Computed values

the reaction CO* → C* + O* on Si-terminated CoSi2(111) precovered with 16.1 Si per nm², 1.12 nm² cell
functional: rev-vdW-DF2
remark: not checked against measurements; the surface itself rearranges
reaction energy (each species adsorbed separately): -0.07 eV

amorphous SiO2 with 4.1 OH per nm², MoO2Cl2 adsorbed on a full inhibitor layer of 1,3-dimethylimidazol-2-ylidene (bound by IMe + H* → C5H9N2*; 0.7 per nm²), 1.45 nm² cell
functional: transition-state theory on optB88-vdW//r²SCAN+rVV10
remark: not checked against measurements; one patch of a glass that a learned potential made; the slab has a lower form; with estimated vibrations
Arrhenius activation energy of molecular desorption (400 °C): 1.42 eV
log10 of the rate constant of molecular desorption in s⁻¹ (250 °C): 3.9
log10 of the rate constant of molecular desorption in s⁻¹ (400 °C): 7.0
log10 of the rate constant of molecular desorption in s⁻¹ (550 °C): 8.9

gas-phase reaction Mg(nPr)2 → MgH(nPr) + propene
functional: CCSD(T)//PBE0-D3(BJ)
remark: not checked against measurements
reaction enthalpy at 298 K: 88.5 kJ/mol

gas-phase reaction ReF4 → ReF3 + F
functional: ωB97M-V//PBE0-D3(BJ)
bond dissociation enthalpy at 298 K: 448.0 kJ/mol
Gibbs energy of reaction at 298 K and 1 bar: 408 kJ/mol
Gibbs energy of reaction at 500 K and 1 bar: 380 kJ/mol
Gibbs energy of reaction at 700 K and 1 bar: 353 kJ/mol

amorphous InGaZnO4 (cooled at 270 K/ps), O atom (bonded to 3 In and 1 Zn at 1.98 to 2.41 Å), defect-free, quenched sample 6
functional: DFT (r2SCAN)
remark: such values missed their lab check; a learned potential made the glass
quadrupole coupling C_Q of ¹⁷O: -2.41 MHz
field-gradient asymmetry η: 0.88

surface step CH2CH(ads) → CH2C(ads) + H(ads) on CsCl-structured RuSi(110) with mixed Ru/Si termination
functional: harmonic transition-state theory on r²SCAN+rVV10//rev-vdW-DF2
remark: the same calculation in rev-vdW-DF2 missed its lab check on barriers
log10 of the forward rate constant in s⁻¹ (200 °C): 10.8
log10 of the forward rate constant in s⁻¹ (300 °C): 11.2
log10 of the forward rate constant in s⁻¹ (400 °C): 11.5
log10 of the backward rate constant in s⁻¹ (300 °C, per site at unit coverages): 10.9

Ni(CH2CHCH2)2/purge/Si2Cl6/purge/H2/purge thermal ALD cycle for Ni2Si on δ-Ni2Si(100) (Ni-terminated, axes ordered b < a < c), doses: 10 Pa for 2 s then 100 Pa for 10 s then 100 Pa for 10 s, with 5 s purges
functional: a mean-field microkinetic model on r²SCAN+rVV10//rev-vdW-DF2 (worse than guessing on published processes)
remark: this model missed its lab check; growth from the precursor alone may be false; the precursor already loosens a ligand as it lands; the model has no sink for the precursor's carbon, so any that stays limits growth; unlimited, CVD-like growth from an endless supply of gas, off the film's composition, with solid C favoured
net Ni growth per cycle (200 °C): 16 atoms/nm²
net Si growth per cycle (200 °C): 0.64 atoms/nm²
net Ni growth per cycle (300 °C): 460 atoms/nm²
net Si growth per cycle (300 °C): 1.5 atoms/nm²
net Ni growth per cycle (400 °C): 24000 atoms/nm²
net Si growth per cycle (400 °C): 2.2 atoms/nm²

polar orthorhombic (Pca21) HfO2 with Nd on 6.25% of the cation sites and compensating vacancies on 1.56% of the O sites, (111) film at -2% biaxial strain, one quasi-random Hf30Nd2O63 cell, single domain, axis 1 the long one and 3 along the polarization as counted from fluorite
functional: DFT (PBEsol)
remark: not checked against measurements
elastic constant C44: 84 GPa
elastic constant C55: 79 GPa
elastic constant C66: 115 GPa

the reaction TiCl4* + Si* → TiCl3* + SiCl* on Si-terminated C49-TiSi2(021) (axes a < c < b)
functional: rev-vdW-DF2
remark: the barrier may be too low, as DFT didn't follow the whole path; DFT didn't follow the whole path
Ti-Cl distance in the transition state (breaking bond): 2.74 Å
Cl-Si distance in the transition state (forming bond): 2.24 Å
magnitude of the transition state's imaginary frequency (rigid slab): 27 cm-1
net Bader charge on the adsorbate in the transition state: -0.49 e
zero-point correction to the forward barrier: -0.01 eV

wurtzite AlN in P63mc, Ge on N's site, in its lowest form at each charge
functional: hybrid DFT (HSE06)
remark: not checked against measurements
relaxation volume (charge -1, Fermi level at the valence band top): 20.1 Å³
relaxation volume (charge -1, Fermi level at the conduction band bottom): 13.1 Å³
slope of the formation energy with tensile biaxial strain in the (001) plane (charge -1, Fermi level at the valence band top): -512 meV/%
slope of the formation energy with tensile strain under uniaxial stress along [100] (charge -1, Fermi level at the valence band top): -182 meV/%

the reaction RuO(chd)* → RuO* + chd* on Ru(10-15), chd: 1,3-cyclohexadiene
functional: harmonic transition-state theory on RPBE//rev-vdW-DF2
log10 of the forward rate constant in s⁻¹ (200 °C): 8.9
log10 of the forward rate constant in s⁻¹ (300 °C): 9.7
log10 of the forward rate constant in s⁻¹ (400 °C): 10.2
log10 of the backward rate constant in s⁻¹ (300 °C, per site at unit coverages): 3.9

acetylacetone (enol) adsorbed on chlorinated monoclinic HfO2(-111), with 2.3 terminal Cl and 6.9 bridging Cl per nm², coverage 0.76 per nm², intact
functional: RPA+rSE@PBEsol//r²SCAN+rVV10
remark: not checked against measurements
adsorption energy (negative if bound): -0.55 eV

ordered Ge0.25Si0.75 in P-4m2, Y substituting for Si, an ordered alloy, on the 2g site with 2 Si + 2 Ge neighbours at a mean 2.38 Å, with the pure elements as reservoirs
functional: hybrid DFT (HSE06)
remark: a hybrid suits this metal reservoir poorly; not checked against measurements
formation energy with Fermi level in mid gap: 2.12 eV
most stable charge with Fermi level in mid gap: -1 e
formation energy with Fermi level at valence band top (charge +1): 2.06 eV
formation energy with Fermi level at valence band top (charge -1): 2.58 eV

cation-codoped polar orthorhombic Hf0.5Zr0.5O2 containing Lu (12.5% of cation sites) and Nb (12.5% of cation sites), stress-free, one quasi-random Hf12Zr12Lu4Nb4O64 cell
functional: DFT-LDA
remark: not checked against measurements
Hill bulk modulus: 219 GPa
Hill shear modulus: 110 GPa

*CH2CCC → *CH2C + *C2 on NiSi(111) (Ni/Si-terminated, Si precoverage 13.0 nm⁻²), 1.16 nm² cell
functional: r²SCAN+rVV10//rev-vdW-DF2
remark: not checked against measurements; the surface itself rearranges
reaction energy (each species adsorbed separately): 0.24 eV

fragmentation (CH3)3CNH2(a) → CH3C(CH3)CH3(a) + NH2(a) on (10-11)-oriented ε-TaN with nitrogen termination
functional: rev-vdW-DF2
remark: not checked against measurements
reaction energy (each species adsorbed separately): -0.98 eV

gas-phase reaction BiH2Cl → BiH + HCl
functional: PBE0-D3(BJ)
remark: not checked against measurements; spin-orbit coupling is treated only roughly
reaction enthalpy at 298 K: 76.7 kJ/mol
reaction entropy at 298 K and 1 bar: 113 J/(mol K)

wet chemical oxidation of the Si-Si bond in silicon (cluster model SiH(OH)2-SiH3) by aqueous HO2⁻, 3 further explicit waters, etchant at 1 mol/L, multistep oxidation
functional: ωB97M-V/SMD//B3LYP-D4
remark: this method missed its lab check
Gibbs energy of the reactant complex relative to the separated reactants (25 °C): -13.6 kJ/mol
Gibbs energy of the first transition state relative to the separated reactants (Si-O forms, 25 °C): 12.2 kJ/mol
Gibbs energy of the intermediate relative to the separated reactants (adduct, 25 °C): -5.1 kJ/mol
Gibbs energy of the second transition state relative to the separated reactants (Si-O forms, Si-Si breaks, O-O breaks and H transfer, 25 °C): 14.8 kJ/mol
Gibbs energy of the product complex relative to the separated reactants (25 °C): -557.2 kJ/mol

electron-induced heterolysis SiF(SH) → SiF⁺ + SH⁻ in the gas phase
functional: r²SCAN-D4//ωB97X-D3(BJ)
remark: not checked against measurements
thermochemical threshold energy at 0 K: 9.09 eV

Pbcn-phase HfO2 with Y and Ta substituting 3.12% and 3.12% of the cations, respectively, stress-free, one quasi-random Hf30YTaO64 cell
functional: r²SCAN+rVV10
effective coordination number of Y: 5.8
mean bond length of Y: 2.223 Å
effective coordination number of Hf: 5.8
mean bond length of Hf: 2.081 Å
effective coordination number of Ta: 5.8
mean bond length of Ta: 1.989 Å

GaAs in F-43m, substitutional Ge on the Ga site at the (111) intrinsic stacking fault, charge +1, relative to its site in the bulk on the polar fault's lower-energy side
functional: PBEsol on rescaled r²SCAN geometries (VASP)
remark: not checked against measurements; uncertain by about 0.005 eV from the potential step across the fault
site energy (0.4 Å from the fault's middle towards the cation face, in hexagonal stacking): -0.006 eV
site energy (2.9 Å from the fault's middle towards the anion face, in hexagonal stacking): 0.001 eV
site energy (3.7 Å from the fault's middle towards the cation face, in cubic stacking): -0.005 eV

zinc-blende Si0.5Ge0.5 in F-43m, Fe in an interstitial position, an ordered alloy, charge 0, spin 1, about Td symmetry, nucleus: Fe with 4 Si at 2.41 to 2.42 Å and 6 Ge at 2.80 to 2.81 Å, part of the defect and with the most spin
functional: PBEsol on HSE06 geometries
net spin on the atom (in its Voronoi cell): 1.956 electrons

In-Zn-O in the amorphous phase (In:Zn at. ratio 1:2), Zn atom (neighbours O at 1.89, 1.96 and 1.99 Å; H at 1.76 Å; nearest metal Zn at 2.86 Å; 1.76 Å from the defect) at an O vacancy holding one H (charge +1; as H on metal; the missing O was bonded to 1 In and 2 Zn; nearest metals Zn at 1.9 Å, In at 2.0 Å, Zn at 2.0 Å, In at 3.2 Å and Zn at 3.3 Å)
functional: HSE06 on r²SCAN geometries
remark: such values missed their lab check; a learned potential made the glass
quadrupole coupling C_Q of ⁶⁷Zn: 18.0 MHz
field-gradient asymmetry η: 0.43

a shorted capacitor of polar (Pca21) Hf0.5Zr0.5O2 (111) between Ru(0001) electrodes, 6 cation planes thick, ordered alloy, at -2% biaxial strain, hcp Ru strained to fit the film, abrupt single-domain model, polarization counted from cubic fluorite, planes counted from the interface that the polarization points away from
functional: r²SCAN+rVV10
remark: not checked against measurements
mean cation Bader charge in cation plane 1: 2.58 e
mean cation Bader charge in cation plane 2: 2.66 e
mean cation Bader charge in cation plane 3: 2.67 e
mean cation Bader charge in cation plane 4: 2.67 e
mean cation Bader charge in cation plane 5: 2.66 e
mean cation Bader charge in cation plane 6: 2.51 e